Relaxed structures from a DFT study of Ga on Zr's site in ZrO2 (P21/c)

They can include metastable forms and reference structures, such as a clean host or a free molecule. Learned potentials proposed many of the starting structures, and made any amorphous part.

A periodic cell (GaO96Zr47, net moment 1 μB), relaxed in HSE06:
144
Lattice="-4.2917 -10.4497 -5.2508 4.2917 -10.4497 5.2508 -11.1685 5.2249 5.2802" pbc="T T T"
Zr -3.395 -10.278 -3.758
O -4.946 -9.12 -2.774
O -4.492 -6.57 -2.491
O -4.522 -11.798 -2.426
O -2.582 -4.234 -1.857
O -2.607 -14.782 -1.827
O -7.77 -9.557 -1.84
O -2.619 -9.558 -1.84
Zr -6.065 -10.668 -1.503
Zr -6.073 -5.476 -1.516
Zr -3.808 -13.299 -1.068
Zr -8.971 -8.069 -1.083
Zr -3.803 -8.073 -1.109
O -2.101 -17.399 -0.785
O -7.261 -12.158 -0.78
O -2.108 -12.167 -0.773
O -7.261 -6.952 -0.773
O -12.417 -6.925 -0.751
O -2.118 -6.912 -0.781
O -0.215 -19.778 -0.214
O -5.377 -14.415 -0.104
O -0.221 -14.423 -0.117
O -10.526 -9.181 -0.105
O -5.374 -9.182 -0.126
O -0.235 -9.174 -0.131
O -10.536 -3.961 -0.101
O -5.384 -3.958 -0.129
O -0.252 -3.964 -0.117
O -10.076 -6.502 0.145
O -4.933 -6.491 0.143
O -4.938 -11.725 0.166
O -3.031 -3.499 0.74
O -3.041 -13.975 0.809
O -8.191 -8.751 0.801
O -3.046 -8.738 0.791
O -13.379 -3.524 0.81
O -8.2 -3.514 0.808
Zr -1.345 -18.091 1.096
Zr -6.5 -12.846 1.124
Zr -1.34 -12.838 1.105
Zr -11.647 -7.626 1.126
Zr -6.491 -7.613 1.123
Zr -1.339 -7.614 1.106
Zr -11.665 -2.391 1.123
Zr -6.505 -2.382 1.123
Zr -1.275 -2.41 1.176
Zr -4.249 -15.465 1.543
Zr 0.906 -15.455 1.52
Zr -9.396 -10.234 1.549
Zr -4.248 -10.227 1.538
Zr 0.901 -10.224 1.517
Zr -9.404 -5.007 1.547
Zr -4.226 -4.988 1.529
Zr 0.928 -5.01 1.525
Zr -4.247 0.217 1.53
O -2.536 -16.602 1.848
O -2.539 -11.351 1.846
O -2.535 -6.124 1.849
O -7.699 -0.893 1.849
O -2.525 -0.909 1.796
O -7.693 -11.361 1.864
O -12.825 -6.132 1.878
O -7.691 -6.129 1.855
O -5.807 -14.336 2.519
O -0.662 -14.346 2.515
O -10.958 -9.112 2.531
O -5.81 -9.107 2.515
O -0.657 -9.116 2.504
O -10.965 -3.878 2.524
O -5.8 -3.879 2.502
O -0.637 -3.892 2.527
O -5.81 1.344 2.514
O -5.362 -17.019 2.768
O -10.507 -11.792 2.774
O -5.362 -11.795 2.783
O -0.214 -11.809 2.755
O -10.501 -6.568 2.78
O -5.36 -6.562 2.782
O -0.21 -6.578 2.76
O -10.529 -1.328 2.78
O -5.366 -1.337 2.756
O -8.616 -14.756 3.415
O -3.481 -14.789 3.431
O -8.625 -9.547 3.435
O -3.479 -9.546 3.425
O 1.682 -9.537 3.396
O -8.629 -4.32 3.427
O -3.457 -4.303 3.402
O -8.641 0.921 3.431
Zr -6.925 -15.903 3.75
Zr -1.777 -10.669 3.733
Zr -1.769 -5.461 3.744
Zr -6.928 -5.45 3.749
Zr -6.945 -0.202 3.739
Zr -12.068 -10.686 3.757
Zr -6.928 -10.682 3.761
Zr -12.081 -5.449 3.752
Zr -12.073 -0.215 3.764
Zr 0.406 -13.314 4.142
Zr -9.845 -13.32 4.173
Zr -4.679 -13.289 4.172
Zr -9.822 -8.062 4.177
Zr -4.689 -8.066 4.175
Zr 0.491 -8.078 4.15
Zr -9.834 -2.834 4.169
Zr -4.679 -2.833 4.159
Zr -9.872 2.452 4.201
O 2.254 -12.004 4.446
O -8.135 -12.163 4.499
O -2.961 -12.167 4.477
O -8.123 -6.93 4.495
O -2.98 -6.929 4.483
O -8.131 -1.703 4.473
O -1.09 -9.192 5.136
O -6.237 -3.96 5.129
O -6.242 -9.188 5.153
O -10.947 -11.754 5.41
O -5.798 -11.729 5.409
O -0.615 -11.733 5.374
O -10.947 -6.499 5.406
O -5.797 -6.507 5.437
O -0.641 -6.501 5.392
O -10.943 -1.272 5.407
O -5.792 -1.268 5.388
O -10.83 3.769 5.603
O -3.904 -8.745 6.048
O 1.236 -8.74 6.043
O -9.065 -3.513 6.046
O -3.91 -3.525 6.042
O -9.066 -8.737 6.064
O -9.029 1.663 6.058
Zr -7.38 -7.584 6.417
Zr -2.204 -7.618 6.367
Zr -7.357 -2.379 6.356
Zr -5.118 -10.209 6.808
Zr -5.114 -5.009 6.806
O -8.567 -11.345 7.128
O -8.568 -6.102 7.121
O -3.416 -6.145 7.121
O -8.555 -0.917 7.125
O -6.69 -3.853 7.741
O -6.672 -9.064 7.787
O -6.298 -6.472 8.122
Ga -7.793 -5.199 8.765

A periodic cell (GaO96Zr47, charge +2, net moment 3 μB), relaxed in HSE06:
144
Lattice="-4.2917 -10.4497 -5.2508 4.2917 -10.4497 5.2508 -11.1685 5.2249 5.2802" pbc="T T T"
Zr -3.346 -10.166 -3.672
O -4.944 -9.087 -2.746
O -4.507 -11.804 -2.466
O -4.499 -6.547 -2.476
O -7.754 -9.543 -1.859
O -2.567 -4.211 -1.865
O -2.625 -14.794 -1.825
O -2.606 -9.516 -1.817
Zr -6.059 -10.663 -1.508
Zr -6.084 -5.465 -1.51
Zr -3.81 -13.293 -1.069
Zr -8.969 -8.066 -1.087
Zr -3.827 -8.035 -1.073
O -2.08 -17.444 -0.819
O -7.253 -12.153 -0.78
O -2.118 -12.165 -0.782
O -12.425 -6.933 -0.766
O -7.277 -6.93 -0.756
O -2.136 -6.882 -0.758
O -0.173 -19.821 -0.164
O -5.381 -14.421 -0.099
O -0.222 -14.424 -0.117
O -10.539 -9.172 -0.099
O -5.378 -9.185 -0.116
O -0.249 -9.163 -0.128
O -5.374 -3.963 -0.128
O -10.538 -3.949 -0.1
O -0.259 -3.928 -0.128
O -4.928 -11.724 0.149
O -10.089 -6.494 0.145
O -4.946 -6.497 0.16
O -3.043 -3.494 0.748
O -3.046 -13.975 0.805
O -8.191 -8.761 0.78
O -3.049 -8.723 0.806
O -13.364 -3.473 0.827
O -8.187 -3.536 0.797
Zr -1.364 -18.07 1.11
Zr -6.489 -12.836 1.123
Zr -1.356 -12.84 1.104
Zr -11.642 -7.609 1.124
Zr -6.507 -7.619 1.134
Zr -1.351 -7.592 1.108
Zr -11.633 -2.377 1.131
Zr -6.493 -2.399 1.112
Zr -1.353 -2.458 1.203
Zr -4.261 -15.463 1.536
Zr 0.909 -15.463 1.529
Zr -9.4 -10.223 1.546
Zr -4.244 -10.224 1.536
Zr 0.833 -10.188 1.462
Zr -4.244 -5.007 1.549
Zr 0.908 -5.014 1.531
Zr -4.249 0.215 1.523
Zr -9.401 -5.005 1.553
O -2.547 -16.608 1.843
O -2.526 -11.341 1.844
O -2.525 -0.919 1.792
O -7.7 -11.359 1.867
O -7.718 -6.168 1.918
O -12.846 -6.115 1.879
O -2.543 -6.118 1.864
O -7.674 -0.912 1.851
O -5.818 -14.336 2.519
O -0.661 -14.336 2.518
O -10.975 -9.108 2.531
O -5.802 -9.102 2.519
O -0.646 -9.102 2.514
O -10.96 -3.88 2.527
O -5.81 -3.889 2.514
O -0.662 -3.899 2.529
O -5.803 1.337 2.514
O -0.186 -11.801 2.74
O -5.341 -1.346 2.749
O -5.374 -17.016 2.759
O -10.508 -11.78 2.778
O -5.359 -11.793 2.769
O -10.52 -6.573 2.775
O -5.363 -6.551 2.799
O -0.202 -6.575 2.755
O -10.515 -1.333 2.773
O 1.724 -9.641 3.33
O -8.636 -14.763 3.426
O -3.482 -14.782 3.414
O -8.607 -9.493 3.413
O -3.473 -9.55 3.43
O -8.622 -4.307 3.433
O -3.457 -4.3 3.407
O -8.611 0.893 3.438
Zr -6.927 -15.897 3.749
Zr -12.08 -10.682 3.75
Zr -6.923 -10.671 3.737
Zr -1.776 -10.676 3.736
Zr -6.901 -0.22 3.743
Zr -12.077 -5.451 3.756
Zr -1.765 -5.464 3.754
Zr -6.919 -5.417 3.766
Zr -12.078 -0.217 3.762
Zr 0.401 -13.311 4.124
Zr 0.502 -8.096 4.14
Zr -9.815 -13.28 4.178
Zr -4.678 -13.294 4.164
Zr -9.863 -8.08 4.18
Zr -4.666 -8.06 4.17
Zr -9.824 -2.819 4.166
Zr -4.666 -2.827 4.159
Zr -9.814 2.373 4.156
O 2.358 -12.018 4.422
O -2.955 -12.173 4.474
O -8.129 -12.141 4.497
O -2.976 -6.926 4.495
O -8.115 -1.705 4.468
O -8.188 -6.861 4.584
O -6.247 -9.171 5.146
O -1.08 -9.198 5.135
O -6.234 -3.948 5.143
O -10.957 -11.762 5.417
O -5.783 -11.718 5.394
O -0.601 -11.741 5.362
O -10.977 -6.49 5.39
O -0.621 -6.524 5.38
O -5.784 -1.262 5.386
O -10.951 -1.25 5.398
O -5.794 -6.516 5.457
O -10.757 3.799 5.611
O -9.043 -8.779 6.041
O 1.265 -8.774 6.001
O -3.907 -3.526 6.048
O -3.902 -8.752 6.052
O -9.098 -3.464 6.058
O -9.1 1.741 6.066
Zr -7.312 -7.697 6.388
Zr -2.202 -7.62 6.371
Zr -7.366 -2.367 6.353
O -8.55 -6.091 6.725
Zr -5.075 -10.25 6.791
Zr -5.103 -4.979 6.798
O -8.562 -11.349 7.144
O -3.446 -6.158 7.131
O -8.545 -0.872 7.098
O -6.619 -9.11 7.781
O -6.69 -3.842 7.757
O -6.492 -6.5 8.188
Ga -7.73 -5.112 8.855

A periodic cell (GaO96Zr47, charge +1, net moment 2 μB), relaxed in HSE06:
144
Lattice="-4.2917 -10.4497 -5.2508 4.2917 -10.4497 5.2508 -11.1685 5.2249 5.2802" pbc="T T T"
Zr -3.384 -10.261 -3.736
O -4.945 -9.108 -2.763
O -4.494 -6.562 -2.486
O -4.518 -11.788 -2.432
O -7.76 -9.534 -1.854
O -2.576 -4.232 -1.862
O -2.618 -14.788 -1.821
O -2.619 -9.549 -1.833
Zr -6.065 -10.661 -1.503
Zr -6.075 -5.469 -1.514
Zr -3.815 -13.292 -1.069
Zr -8.968 -8.061 -1.084
Zr -3.81 -8.062 -1.1
O -2.085 -17.434 -0.813
O -2.118 -12.169 -0.779
O -7.264 -12.146 -0.767
O -7.272 -6.929 -0.757
O -2.124 -6.901 -0.772
O -12.446 -6.911 -0.749
O -0.203 -19.729 -0.169
O -5.382 -14.419 -0.1
O -0.222 -14.413 -0.117
O -10.528 -9.169 -0.101
O -5.372 -9.178 -0.12
O -0.25 -9.164 -0.128
O -10.537 -3.952 -0.1
O -5.381 -3.956 -0.127
O -0.257 -3.947 -0.117
O -10.089 -6.494 0.141
O -4.935 -6.486 0.148
O -4.937 -11.723 0.165
O -3.027 -3.48 0.728
O -3.047 -13.973 0.809
O -8.184 -8.755 0.787
O -3.044 -8.728 0.798
O -13.367 -3.512 0.814
O -8.192 -3.525 0.806
Zr -1.341 -18.084 1.103
Zr -6.495 -12.84 1.128
Zr -1.354 -12.84 1.103
Zr -11.648 -7.619 1.122
Zr -6.491 -7.609 1.127
Zr -1.348 -7.592 1.106
Zr -11.652 -2.389 1.129
Zr -6.496 -2.389 1.118
Zr -1.285 -2.393 1.173
Zr -4.253 -15.466 1.541
Zr 0.912 -15.457 1.525
Zr -9.395 -10.223 1.548
Zr -4.244 -10.222 1.536
Zr 0.836 -10.187 1.464
Zr -4.222 -4.978 1.529
Zr 0.919 -5.005 1.529
Zr -4.245 0.216 1.53
Zr -9.404 -5.007 1.554
O -2.543 -16.608 1.844
O -2.531 -11.343 1.846
O -2.526 -0.906 1.809
O -7.698 -11.36 1.875
O -7.708 -6.153 1.899
O -12.832 -6.129 1.88
O -2.533 -6.108 1.851
O -7.686 -0.9 1.856
O -5.816 -14.335 2.521
O -0.661 -14.341 2.514
O -10.966 -9.11 2.535
O -5.8 -9.101 2.519
O -0.64 -9.099 2.516
O -10.961 -3.881 2.528
O -5.805 -3.881 2.511
O -0.643 -3.876 2.523
O -5.806 1.346 2.512
O -0.197 -11.799 2.736
O -5.375 -17.013 2.761
O -10.504 -11.776 2.779
O -5.36 -11.792 2.78
O -10.507 -6.573 2.777
O -5.357 -6.551 2.784
O -0.203 -6.573 2.759
O -10.52 -1.33 2.779
O -5.354 -1.337 2.754
O 1.739 -9.654 3.336
O -8.637 -14.761 3.418
O -3.48 -14.782 3.422
O -8.607 -9.503 3.423
O -3.467 -9.544 3.425
O -8.623 -4.309 3.435
O -3.454 -4.291 3.4
O -8.627 0.923 3.442
Zr -6.934 -15.898 3.748
Zr -1.775 -10.675 3.737
Zr -1.759 -5.454 3.745
Zr -12.089 -5.45 3.745
Zr -6.931 -0.199 3.746
Zr -12.076 -10.68 3.754
Zr -6.921 -10.674 3.75
Zr -6.913 -5.42 3.754
Zr -12.073 -0.217 3.764
Zr 0.409 -13.313 4.128
Zr 0.511 -8.096 4.143
Zr -9.823 -13.284 4.178
Zr -4.679 -13.291 4.171
Zr -9.856 -8.074 4.178
Zr -4.663 -8.054 4.164
Zr -9.825 -2.818 4.168
Zr -4.671 -2.821 4.161
Zr -9.877 2.442 4.218
O 2.279 -12.014 4.335
O -2.959 -12.166 4.479
O -8.13 -12.144 4.501
O -2.97 -6.92 4.484
O -8.121 -1.7 4.473
O -8.168 -6.881 4.552
O -1.077 -9.194 5.132
O -6.239 -3.949 5.141
O -6.243 -9.168 5.152
O -10.951 -11.741 5.413
O -5.791 -11.716 5.405
O -0.607 -11.735 5.365
O -10.975 -6.486 5.39
O -5.781 -6.513 5.429
O -0.62 -6.519 5.381
O -10.949 -1.255 5.403
O -5.791 -1.259 5.392
O -10.861 3.817 5.572
O -9.044 -8.768 6.048
O 1.262 -8.768 6.004
O -3.898 -8.748 6.043
O -3.913 -3.525 6.047
O -9.105 -3.458 6.063
O -9.049 1.685 6.058
Zr -7.302 -7.684 6.378
Zr -2.202 -7.615 6.368
Zr -7.364 -2.369 6.364
O -8.547 -6.078 6.677
Zr -5.084 -10.228 6.815
Zr -5.122 -4.986 6.799
O -8.563 -11.352 7.139
O -3.447 -6.157 7.129
O -8.548 -0.891 7.117
O -6.639 -9.087 7.797
O -6.69 -3.84 7.763
O -6.483 -6.472 8.111
Ga -7.711 -5.15 8.923

A periodic cell (GaO96Zr47, net moment 1 μB), relaxed in HSE06:
144
Lattice="-4.2917 -10.4497 -5.2508 4.2917 -10.4497 5.2508 -11.1685 5.2249 5.2802" pbc="T T T"
Zr -3.382 -10.255 -3.733
O -4.942 -9.103 -2.76
O -4.511 -11.783 -2.451
O -4.492 -6.562 -2.487
O -2.616 -14.773 -1.832
O -2.616 -9.551 -1.832
O -7.758 -9.525 -1.845
O -2.599 -4.313 -1.848
Zr -6.067 -10.671 -1.505
Zr -6.047 -5.436 -1.511
Zr -3.817 -13.285 -1.088
Zr -8.959 -8.053 -1.087
Zr -3.812 -8.064 -1.101
O -2.093 -17.416 -0.807
O -7.268 -12.151 -0.76
O -2.108 -12.168 -0.784
O -12.441 -6.923 -0.761
O -7.26 -6.917 -0.765
O -2.112 -6.926 -0.782
O -0.235 -19.748 -0.175
O -5.378 -14.413 -0.11
O -0.218 -14.416 -0.123
O -10.523 -9.17 -0.107
O -5.373 -9.176 -0.118
O -0.246 -9.17 -0.131
O -10.535 -3.957 -0.108
O -0.23 -3.969 -0.123
O -5.36 -3.942 -0.123
O -10.088 -6.494 0.138
O -4.927 -6.487 0.144
O -4.935 -11.723 0.156
O -3.042 -13.97 0.799
O -8.187 -8.742 0.793
O -3.044 -8.734 0.798
O -13.382 -3.513 0.804
O -8.193 -3.523 0.802
O -3.029 -3.499 0.77
Zr -1.341 -18.079 1.104
Zr -6.501 -12.845 1.122
Zr -1.341 -12.842 1.109
Zr -11.649 -7.617 1.115
Zr -6.49 -7.608 1.119
Zr -1.345 -7.595 1.102
Zr -11.662 -2.396 1.11
Zr -6.482 -2.397 1.107
Zr -1.32 -2.371 1.114
Zr -4.242 -15.462 1.533
Zr 0.909 -15.46 1.529
Zr -9.401 -10.222 1.547
Zr -4.244 -10.225 1.536
Zr 0.849 -10.176 1.474
Zr -9.404 -5.005 1.547
Zr -4.234 -4.983 1.526
Zr 0.91 -4.998 1.522
Zr -4.245 0.216 1.532
O -2.533 -16.597 1.842
O -2.53 -11.349 1.846
O -2.533 -6.115 1.844
O -7.679 -0.899 1.846
O -7.695 -11.352 1.863
O -12.827 -6.126 1.873
O -7.7 -6.139 1.879
O -2.541 -0.904 1.859
O -5.81 -14.339 2.513
O -0.644 -14.324 2.503
O -10.965 -9.094 2.528
O -5.8 -9.104 2.517
O -0.639 -9.095 2.51
O -10.964 -3.879 2.519
O -5.808 -3.886 2.508
O -0.648 -3.878 2.509
O -5.803 1.347 2.506
O -0.185 -11.777 2.737
O -5.365 -17.013 2.755
O -5.362 -11.796 2.773
O -10.504 -11.735 2.788
O -10.503 -6.567 2.775
O -5.36 -6.559 2.78
O -0.197 -6.575 2.753
O -10.514 -1.332 2.769
O -5.354 -1.342 2.758
O 1.762 -9.64 3.321
O -8.628 -14.775 3.43
O -3.471 -14.775 3.417
O -8.615 -9.519 3.429
O -3.465 -9.547 3.422
O -8.631 -4.322 3.436
O -3.462 -4.307 3.41
O -8.626 0.92 3.435
Zr -6.935 -15.904 3.737
Zr -6.929 -10.685 3.746
Zr -1.767 -10.682 3.74
Zr -12.082 -5.451 3.746
Zr -1.753 -5.45 3.734
Zr -6.928 -0.204 3.74
Zr -12.079 -10.673 3.753
Zr -6.92 -5.433 3.753
Zr -12.073 -0.225 3.758
Zr -9.856 -13.306 4.15
Zr 0.534 -13.247 4.149
Zr 0.528 -8.108 4.13
Zr -4.678 -13.293 4.166
Zr -9.849 -8.069 4.175
Zr -4.662 -8.058 4.162
Zr -9.822 -2.816 4.163
Zr -4.673 -2.835 4.164
Zr -9.881 2.437 4.205
O 2.248 -12.115 4.441
O -8.133 -12.166 4.476
O -2.967 -12.163 4.474
O -8.144 -6.921 4.513
O -2.966 -6.926 4.476
O -8.117 -1.703 4.456
O -1.069 -9.188 5.122
O -6.244 -3.957 5.125
O -6.241 -9.177 5.151
O -10.955 -11.752 5.413
O -5.796 -11.721 5.396
O -0.628 -11.722 5.377
O -10.959 -6.488 5.393
O -5.779 -6.516 5.429
O -0.62 -6.51 5.378
O -10.949 -1.265 5.398
O -5.79 -1.261 5.395
O -10.859 3.855 5.533
O -3.896 -8.751 6.038
O 1.27 -8.776 5.999
O -3.914 -3.529 6.049
O -9.052 -8.749 6.067
O -9.106 -3.443 6.055
O -9.052 1.697 6.053
Zr -7.299 -7.683 6.373
Zr -2.202 -7.607 6.361
Zr -7.358 -2.369 6.373
O -8.526 -6.056 6.65
Zr -5.081 -10.235 6.809
Zr -5.156 -4.977 6.816
O -8.552 -11.353 7.116
O -3.448 -6.162 7.128
O -8.549 -0.883 7.114
O -6.61 -3.768 7.725
O -6.637 -9.088 7.79
O -6.515 -6.459 8.104
Ga -7.855 -5.399 9.164

A periodic cell (GaO96Zr47, charge +1, net moment 2 μB), relaxed in HSE06:
144
Lattice="-4.2917 -10.4497 -5.2508 4.2917 -10.4497 5.2508 -11.1685 5.2249 5.2802" pbc="T T T"
Zr -3.377 -10.277 -3.754
O -4.935 -9.115 -2.785
O -4.49 -6.564 -2.498
O -4.518 -11.799 -2.43
O -2.611 -9.561 -1.855
O -2.57 -4.228 -1.861
O -2.629 -14.78 -1.846
O -7.762 -9.557 -1.849
Zr -6.059 -10.669 -1.509
Zr -6.068 -5.466 -1.52
Zr -3.81 -13.293 -1.061
Zr -8.953 -8.067 -1.099
Zr -3.812 -8.073 -1.123
O -2.091 -17.398 -0.82
O -7.255 -12.157 -0.79
O -2.107 -12.164 -0.772
O -7.25 -6.955 -0.786
O -2.125 -6.917 -0.789
O -12.39 -6.92 -0.743
O -0.195 -19.827 -0.219
O -5.38 -14.414 -0.1
O -0.221 -14.428 -0.124
O -10.546 -9.153 -0.097
O -5.378 -9.183 -0.134
O -0.235 -9.186 -0.129
O -5.373 -3.951 -0.132
O -0.208 -3.991 -0.104
O -10.528 -3.945 -0.103
O -10.032 -6.469 0.141
O -4.929 -6.49 0.137
O -4.937 -11.725 0.164
O -3.017 -3.503 0.736
O -3.038 -13.975 0.805
O -3.054 -8.75 0.774
O -8.201 -8.737 0.797
O -13.371 -3.531 0.804
O -8.188 -3.488 0.808
Zr -1.344 -18.08 1.092
Zr -6.5 -12.842 1.121
Zr -1.34 -12.835 1.105
Zr -6.487 -7.61 1.118
Zr -1.37 -7.641 1.096
Zr -11.514 -7.545 1.137
Zr -11.662 -2.389 1.119
Zr -6.49 -2.368 1.12
Zr -1.274 -2.422 1.179
Zr -4.25 -15.463 1.54
Zr 0.909 -15.457 1.515
Zr -9.392 -10.228 1.55
Zr -4.257 -10.232 1.54
Zr 0.898 -10.221 1.516
Zr -4.226 -4.991 1.524
Zr -4.241 0.217 1.523
Zr 0.823 -5.104 1.568
Zr -9.37 -4.967 1.551
O -2.53 -16.596 1.836
O -2.539 -11.349 1.846
O -7.672 -6.111 1.848
O -2.511 -0.907 1.777
O -7.695 -11.355 1.858
O -12.806 -6.161 1.882
O -2.53 -6.127 1.851
O -7.691 -0.872 1.853
O -5.805 -14.33 2.516
O -0.653 -14.341 2.513
O -10.952 -9.075 2.527
O -5.814 -9.105 2.512
O -0.661 -9.107 2.507
O -10.958 -3.868 2.525
O -5.793 -3.872 2.498
O -0.666 -3.897 2.536
O -5.805 1.344 2.519
O -5.355 -1.331 2.747
O -5.361 -17.016 2.763
O -10.532 -11.778 2.761
O -5.363 -11.79 2.782
O -0.206 -11.802 2.75
O -5.351 -6.563 2.778
O -0.205 -6.567 2.755
O -10.466 -6.542 2.772
O -10.525 -1.318 2.786
O -3.478 -14.785 3.43
O -8.615 -14.744 3.405
O -8.631 -9.552 3.435
O -3.479 -9.54 3.424
O 1.673 -9.542 3.399
O -8.619 -4.313 3.435
O -3.466 -4.309 3.406
O -8.648 0.919 3.49
Zr -6.924 -15.885 3.737
Zr -12.074 -10.661 3.746
Zr -1.776 -10.665 3.73
Zr -6.915 -5.443 3.746
Zr -6.932 -0.198 3.739
Zr -6.93 -10.679 3.761
Zr -1.794 -5.458 3.762
Zr -12.074 -5.449 3.756
Zr -12.077 -0.219 3.762
Zr 0.417 -13.309 4.138
Zr -9.87 2.485 4.137
Zr -9.848 -13.316 4.17
Zr -4.673 -13.28 4.166
Zr -9.814 -8.058 4.182
Zr -4.693 -8.066 4.176
Zr 0.49 -8.083 4.158
Zr -9.832 -2.831 4.17
Zr -4.676 -2.824 4.152
O -8.137 -12.163 4.494
O -2.956 -12.157 4.477
O 2.301 -12.007 4.45
O -8.114 -6.93 4.484
O -2.984 -6.934 4.49
O -8.12 -1.712 4.457
O -1.09 -9.192 5.142
O -6.24 -3.941 5.129
O -6.244 -9.184 5.151
O -10.946 -11.761 5.403
O -5.797 -11.718 5.411
O -0.602 -11.731 5.367
O -10.942 -6.503 5.399
O -5.797 -6.494 5.43
O -0.642 -6.501 5.387
O -10.963 -1.303 5.41
O -5.788 -1.249 5.376
O -10.739 3.685 5.642
O 1.242 -8.733 6.035
O -3.909 -3.516 6.034
O -9.065 -8.732 6.059
O -3.916 -8.736 6.071
O -9.075 -3.483 6.063
O -9.026 1.704 6.089
Zr -7.356 -2.368 6.34
Zr -7.381 -7.578 6.401
Zr -2.205 -7.618 6.373
Zr -5.121 -10.215 6.808
Zr -5.111 -4.992 6.796
O -8.55 -0.822 7.05
O -8.564 -11.343 7.125
O -8.559 -6.087 7.11
O -3.416 -6.135 7.118
O -6.692 -3.84 7.736
O -6.666 -9.052 7.78
O -6.291 -6.461 8.117
Ga -7.799 -5.181 8.746

A periodic cell (GaO96Zr47, charge -1), relaxed in HSE06:
144
Lattice="-4.2917 -10.4497 -5.2508 4.2917 -10.4497 5.2508 -11.1685 5.2249 5.2802" pbc="T T T"
Zr -3.391 -10.272 -3.757
O -4.942 -9.105 -2.77
O -4.487 -6.562 -2.491
O -4.514 -11.773 -2.44
O -2.598 -4.31 -1.851
O -2.606 -14.768 -1.837
O -2.613 -9.553 -1.84
O -7.766 -9.533 -1.828
Zr -6.068 -10.67 -1.501
Zr -6.037 -5.43 -1.512
Zr -3.813 -13.285 -1.092
Zr -8.958 -8.051 -1.084
Zr -3.801 -8.069 -1.112
O -2.106 -17.386 -0.783
O -7.269 -12.151 -0.76
O -2.105 -12.162 -0.782
O -12.404 -6.933 -0.763
O -7.249 -6.922 -0.774
O -2.104 -6.93 -0.791
O -0.233 -19.801 -0.212
O -5.376 -14.401 -0.115
O -0.217 -14.424 -0.128
O -10.514 -9.177 -0.111
O -5.371 -9.17 -0.123
O -0.228 -9.176 -0.137
O -10.529 -3.959 -0.109
O -0.22 -3.983 -0.127
O -5.347 -3.929 -0.13
O -10.07 -6.494 0.143
O -4.921 -6.478 0.14
O -4.937 -11.718 0.16
O -3.038 -13.967 0.795
O -8.187 -8.734 0.805
O -3.044 -8.736 0.789
O -13.384 -3.523 0.801
O -8.19 -3.514 0.799
O -3.017 -3.495 0.765
Zr -1.347 -18.082 1.1
Zr -6.503 -12.844 1.122
Zr -1.333 -12.838 1.108
Zr -11.643 -7.621 1.118
Zr -6.484 -7.603 1.115
Zr -1.336 -7.609 1.102
Zr -11.67 -2.393 1.107
Zr -6.482 -2.382 1.106
Zr -1.304 -2.348 1.102
Zr -4.236 -15.454 1.535
Zr 0.906 -15.457 1.52
Zr -9.396 -10.227 1.546
Zr -4.245 -10.222 1.538
Zr 0.91 -10.214 1.514
Zr -9.399 -5 1.542
Zr -4.228 -4.973 1.517
Zr 0.918 -4.992 1.517
Zr -4.241 0.226 1.535
O -2.524 -16.584 1.846
O -2.537 -11.352 1.846
O -2.532 -6.114 1.836
O -7.69 -0.891 1.841
O -7.69 -11.35 1.859
O -12.811 -6.122 1.871
O -7.687 -6.122 1.854
O -2.543 -0.896 1.867
O -5.799 -14.333 2.513
O -0.639 -14.324 2.497
O -10.954 -9.103 2.524
O -5.806 -9.102 2.512
O -0.66 -9.103 2.496
O -10.962 -3.875 2.515
O -5.8 -3.876 2.5
O -0.638 -3.872 2.507
O -5.805 1.353 2.508
O -5.353 -17.01 2.762
O -10.508 -11.772 2.779
O -5.362 -11.792 2.778
O -0.201 -11.78 2.753
O -10.492 -6.563 2.779
O -5.357 -6.559 2.777
O -0.207 -6.567 2.754
O -10.517 -1.328 2.771
O -5.362 -1.336 2.761
O -8.612 -14.762 3.423
O -3.464 -14.769 3.422
O -8.625 -9.545 3.437
O -3.474 -9.541 3.421
O 1.679 -9.531 3.391
O -8.627 -4.319 3.425
O -3.462 -4.301 3.404
O -8.634 0.922 3.421
Zr -6.924 -15.904 3.741
Zr -1.764 -10.667 3.734
Zr -12.075 -5.448 3.75
Zr -6.925 -5.449 3.747
Zr -1.764 -5.443 3.73
Zr -6.941 -0.202 3.734
Zr -12.073 -10.681 3.752
Zr -6.932 -10.685 3.76
Zr -12.066 -0.219 3.756
Zr 0.494 -8.075 4.141
Zr -9.874 -13.34 4.158
Zr -4.673 -13.284 4.167
Zr 0.562 -13.231 4.151
Zr -9.822 -8.058 4.176
Zr -4.684 -8.062 4.171
Zr -9.828 -2.827 4.166
Zr -4.679 -2.834 4.165
Zr -9.874 2.449 4.192
O -8.136 -12.173 4.48
O -2.966 -12.154 4.473
O 2.28 -12.093 4.463
O -8.119 -6.932 4.489
O -2.975 -6.921 4.473
O -8.124 -1.7 4.467
O -6.237 -9.189 5.147
O -1.088 -9.175 5.127
O -6.24 -3.959 5.124
O -10.951 -11.764 5.408
O -5.798 -11.729 5.401
O -0.624 -11.708 5.381
O -10.945 -6.5 5.402
O -5.798 -6.504 5.433
O -0.638 -6.485 5.387
O -10.938 -1.279 5.404
O -5.791 -1.266 5.394
O -10.788 3.784 5.591
O -3.899 -8.739 6.042
O 1.237 -8.734 6.041
O -9.064 -3.5 6.04
O -3.912 -3.523 6.048
O -9.068 -8.73 6.07
O -9.014 1.666 6.052
Zr -7.38 -7.578 6.42
Zr -2.201 -7.605 6.36
Zr -7.353 -2.381 6.37
Zr -5.11 -10.21 6.801
Zr -5.142 -5.001 6.822
O -8.555 -11.349 7.109
O -8.572 -6.097 7.101
O -3.416 -6.141 7.118
O -8.557 -0.912 7.124
O -6.659 -3.828 7.734
O -6.67 -9.071 7.777
O -6.303 -6.48 8.114
Ga -7.911 -5.387 8.897
